DFT results

We ran r²SCAN-D4/SMD//B3LYP-D4 with 12 explicit outer waters on the one-electron reduction of aqueous [Cu(H2PO4)2(H2O)3] to [Cu(H2PO4)2(H2O)]⁻ and 2 H2O (ligand, in any protonation state: phosphate) (remark: the method's mean absolute error on like measurements is 0.30 V) and found that its standard redox potential (vs. SHE) is -0.33 V.
When the aqueous one-electron couple [TiCl5(H2O)]⁻ + e⁻ ⇌ [TiCl5(H2O)]²⁻ is calculated with LC-ωPBE-D3(BJ)/SMD//B3LYP-D4 with no outer waters and a literature proton hydration energy (remark: the same calculation in ωB97M-V/SMD missed its lab check; the method's mean absolute error on like measurements is 0.44 V), the standard redox potential (vs. SHE) is 0.42 V.
When the one-electron aqueous reduction converting [WO2F(OH)2(H2O)]⁻ into [WOF(OH)4]²⁻ is calculated with r²SCAN-D4/SMD//B3LYP-D4 with no outer waters and a literature proton hydration energy (remark: the same calculation in ωB97M-V/SMD missed its lab check; the method's mean absolute error on like measurements is 0.26 V), the standard redox potential (vs. SHE) is -1.66 V.
We ran LC-ωPBE-D3(BJ)/SMD//B3LYP-D4 with no outer waters and a literature proton hydration energy on the aqueous one-electron couple [WOF4(OH)]⁻ + e⁻ ⇌ [WOF4(OH)]²⁻ (remark: the same calculation in ωB97M-V/SMD missed its lab check; the method's mean absolute error on like measurements is 0.44 V) and found that its standard redox potential (vs. SHE) is -0.58 V.
When the aqueous one-electron couple [VF5(OH)]⁻ + e⁻ ⇌ [VF5(OH)]²⁻ is calculated with ωB97M-V/SMD//B3LYP-D4 with no outer waters and a literature proton hydration energy (remark: this method missed its lab check; the method's mean absolute error on like measurements is 0.49 V), the standard redox potential (vs. SHE) is 1.77 V.
When the reduction half-reaction [GeCl2(OH)2(H2O)] + 2 H⁺ + 2 e⁻ ⇌ [GeCl2(H2O)] + 2 H2O in aqueous solution is calculated with LC-ωPBE-D3(BJ)/SMD//B3LYP-D4 with no outer waters (remark: the same calculation in ωB97M-V/SMD missed its lab check; the method's mean absolute error on like measurements is 0.44 V), the standard redox potential (vs. SHE) is -0.10 V.
When the aqueous half-reaction [Cu(NH2OH)3(H2O)3]²⁺ + e⁻ ⇌ [Cu(NH2OH)3]⁺ + 3 H2O (ligand, in any protonation state: hydroxylamine) is calculated with PBE0-D3(BJ)/SMD//B3LYP-D4 with 12 explicit outer waters (remark: the method's mean absolute error on like measurements is 0.19 V; a species may have a lower form), the standard redox potential (vs. SHE) is 0.10 V.
We ran ωB97M-V/SMD//B3LYP-D4 with 12 explicit outer waters on the one-electron reduction of aqueous [MoO3F(H2O)2]⁻, with uptake of one H⁺, to [MoOF(OH)3(H2O)]⁻ (remark: the method's mean absolute error on like measurements is 0.19 V) and found that its standard redox potential (vs. SHE) is 0.26 V.